Computed values

According to r²SCAN, MnPd$_4$Au$_3$ (I4/mmm) has a net magnetization of 0.44 T and a spin polarization ratio at the Fermi level of 1 %.
At the r²SCAN level, Sc$_2$CoZn (Cmcm) shows a net magnetization of 0.089 T and a spin polarization ratio at the Fermi level of 18 %.
At the r2SCAN+rVV10 level, Na$_3$Ce$_2$TiSe$_6$ (C2/m) shows a net magnetization of 0.11 T.
At the r²SCAN level, La3Ni8Rh (R-3m) shows a net magnetization of 0.11 T and a spin polarization ratio at the Fermi level of -43 %.
According to r²SCAN, Fe$_2$NiB (I$\bar{4}$) has a net magnetization of 1.67 T and a spin polarization ratio at the Fermi level of -52 %.
According to r²SCAN, Na$_2$HgF$_6$ (Pnnm) has a net magnetization of 0.16 T.
According to r2SCAN+U, K2Na2NpO4 (C2/m) has a net magnetization of 0.22 T.
At the r²SCAN level, EuO (Fm$\bar{3}$m) shows a net magnetization of 2.53 T and a spin polarization ratio at the Fermi level of 84 %. Experimentally, it has a saturation magnetisation of 2.37 T.
At the r2SCAN+rVV10 level, CsLiPuS$_3$ (P2$_1$/m) shows a net magnetization of 0.28 T.
According to r²SCAN, Fe$_3$Ni$_3$Pt$_2$ (Pmmm) has a net magnetization of 1.45 T and a spin polarization ratio at the Fermi level of -44 %.
According to r²SCAN, CeCr$_2$Si$_2$C (P4/mmm) has a net magnetization of 0.50 T and a spin polarization ratio at the Fermi level of 9 %.
At the r²SCAN level, Li$_6$PaO$_6$ (R$\bar{3}$m) shows a net magnetization of 0.077 T and a spin polarization ratio at the Fermi level of -80 %.